Simulation summary

With PET-MAD-S 1.6 (machine-learned potential), we obtain for HfPo (F-43m) an energy per atom referenced to the NiAs-type structure of 822.8 meV atom⁻¹.
Calculations on hexagonal P1 Sc1 (P6_3/mmc, No. 194) (wurtzite-type initial configuration) with HSE12s (remark: doubtful: it includes the strain energy of another functional's geometry) yield an energy per atom referenced to the NiAs-type structure of 125.8 meV atom⁻¹.
Calculations on zinc-blende CdSe (F-43m) with rSCAN (remark: doubtful: it includes the strain energy of another functional's geometry) yield an energy per atom referenced to the NiAs-type structure of -144.3 meV atom⁻¹.
Calculations on cubic Nb1 S1 (Fm-3m, No. 225) with rSCAN (remark: doubtful: it includes the strain energy of another functional's geometry) yield an energy per atom referenced to the NiAs-type structure of 483.3 meV atom⁻¹.
With RPA@r2SCAN, we obtain for rock-salt PbTe an energy per atom referenced to the NiAs-type structure of -39.92 meV atom⁻¹.
With HSE06, we obtain for SnTe (Pnma) (remark: doubtful: it includes the strain energy of another functional's geometry) an energy per atom referenced to the NiAs-type structure of -51.10 meV atom⁻¹.